Formula; Space group; System; Method; Se Bader charge (one atom, 1.7 Å from the defect center) [e]; Mean Bader charge per atom for 2 Se atoms lying 3.0 Å from the defect center [e]; Mean Bader charge per atom for 2 Se atoms lying 3.1 Å from the defect center [e]; Mean Bader charge per atom for 4 Zn atoms lying 3.4 Å from the defect center [e]; Se Bader charge (one atom, 3.6 Å from the defect center) [e]; Se Bader charge (one atom, 4.1 Å from the defect center) [e]
zinc-blende ZnSe; F-43m, No. 216; zinc divacancy, charge -2; r²SCAN; -0.32; -0.75; -0.76; 0.79; -0.42; -0.75